Task: estimate the rVV10 result for ReMoW$_{2}$S$_{8}$ [P3m1].
Answer: E$_{f}$ -0.78 eV/atom

Task: estimate the r2SCAN result for AgPtRu$_{2}$ [P3m1] (at 8 gigapascals).
Answer: volume per atom 14.4 Å³/atom

Q: What does PBE give for WVSe$_{4}$ [P$\bar{6}$m2]?
A: The density of states N(E) averaged over approximately E$_{F}$ ± 0.2 eV is 0.216 states/eV per atom, the spin polarization around the Fermi energy is -31.43 % and the largest atomic spin magnetic moment is 1.158 μ_B.

Q: What does rSCAN give for ordered In$_{0.5}$Ga$_{0.5}$N [P6$_{3}$mc] (at 8 gigapascals)?
A: The hole effective mass (harmonic mean over directions) is 0.737 m_0.

Q: What does PBEsol give for Ca$_{2}$BaS$_{3}$ [P$\bar{3}$m1]?
A: The E$_{f}$ is -2.15 eV/atom.

Q: What does PBE+D3(BJ) give for ReWS$_{2}$Te$_{2}$ [P$\bar{6}$m2]?
A: The density of states N(E) averaged over approximately E$_{F}$ ± 0.2 eV is 0.384 states/eV per atom.

Q: What does PBEsol give for CdK$_{4}$P$_{2}$ [R$\bar{3}$m] (uniaxial ε_[11$\bar{2}$0] = +1.6%, ε$_{⊥}$ = 0)?
A: The minimum optical phonon frequency ω$_{min}$ at the Γ point (imaginary modes negative) is 51.05 cm-1.

Task: estimate the GW (G0W0@PBE) result for thortveitite-type magnesium diarsenate.
Answer: theoretical band gap E$_{g}$ 5.80 eV

Q: What does PBE give for palladium ditelluride [P$\bar{3}$m1] ((0001) biaxial strain, ε = +1.6%)?
A: The density of states N(E) averaged over approximately E$_{F}$ ± 0.2 eV is 0.478 states/eV per atom, the ⟨v$_{F}$⟩ is 6.821 10⁵ m/s, the total energy per atom referenced to zero strain is 4.272 meV per atom and the average in-plane stress (tensile positive) is 1.672 GPa.

Task: estimate the PET-OMAD-S (machine-learned potential) result for ZrGe$_{3}$Si$_{2}$N$_{8}$ [C2].
Answer: volume per atom 11.2 Å³/atom

Task: estimate the PBE result for ordered Ta$_{0.5}$Nb$_{0.5}$C [R$\bar{3}$m] ((0001) biaxial strain, ε = -0.5%).
Answer: theoretical band gap E$_{g}$ 0.00 eV

Task: estimate the PBEsol result for ordered K$_{0.5}$Na$_{0.5}$GaTe$_{2}$ [I422] (-1% uniaxial strain parallel to [110]).
Answer: total energy per atom referenced to zero strain 0.338 meV per atom and uniaxial stress (tension positive) -0.374 GPa